| formula | symmetry | case | functional | remark | result |
|---|---|---|---|---|---|
| Sn2InCuO6 | R3 | uniaxially strained by -4.5% along [0001] | GGA-PBEsol | - | density of states N(E) averaged over approximately E_F ± 0.2 eV 0.726 states/eV per atom; strain-induced change in total energy 8.797 meV atom⁻¹; uniaxial stress (+ tensile, − compressive) -4.688 GPa |
| Sn2IrCa | Cmcm | +3% [010]/[001] shear strain | GGA-PBEsol | - | density of states N(E) averaged over approximately E_F ± 0.2 eV 0.371 states/eV per atom; strain-induced change in total energy 2.742 meV atom⁻¹; τ 1.336 GPa |
| Ga2Cd | I4/mmm | - | r²SCAN+SOC | - | density of states N(E) averaged over approximately E_F ± 0.2 eV 0.343 states/eV per atom; average Fermi velocity 13.33 10⁵ m/s |
| SnInTe2 | P4/mmm | - | GGA-PBEsol | - | density of states N(E) averaged over approximately E_F ± 0.2 eV 0.422 states/eV per atom; average Fermi velocity 6.058 10⁵ m/s |
| Sn4CuPt3Ba2 | P-4m2 | uniaxially strained by +1.5% along [001] | r²SCAN+SOC | - | density of states N(E) averaged over approximately E_F ± 0.2 eV 0.479 states/eV per atom |
| Al4Fe5Cr | P4/mmm | uniaxially strained by +2.25% along [001] | MN15-L | doubtful | density of states N(E) averaged over approximately E_F ± 0.2 eV 1.044 states/eV per atom; spin polarisation of the electronic states near the Fermi level -70.84 %; maximum atom-resolved spin moment 2.946 Bohr magnetons |
| SrYGa8 | C2/m | - | GGA-PBEsol | - | density of states N(E) averaged over approximately E_F ± 0.2 eV 0.331 states/eV per atom |
| K2NiF4-type SRO214 | - | - | LDA | - | density of states N(E) averaged over approximately E_F ± 0.2 eV 0.491 states/eV per atom |